DFT results

r2SCAN+rVV10 predicts that t-phase Hf0.5Zr0.5O2 (space group P42/nmc) with 3.12 cation% Si and 3.12 cation% Ce (unstressed, disorder represented by a single Hf15Zr15SiCeO64 quasirandom cell) (remark: the tetragonal cell is distorted, and is tetragonal only on average) has a mean Bader net atomic charge on silicon of 3.31 e, a mean Bader net atomic charge on hafnium of 2.73 e, a mean Bader net atomic charge on zirconium of 2.70 e, a mean Bader net atomic charge on cerium of 2.42 e and a mean Bader net atomic charge on oxygen of -1.36 e. r2SCAN+rVV10 predicts that wurtzite ZnO with silicon substituted on 4.17% of cation sites and a compensating cation-vacancy concentration of 4.17% of cation sites (unstressed, disorder represented by a single Zn44Si2O48 quasirandom cell) has a mean Bader net atomic charge on silicon of 3.29 e.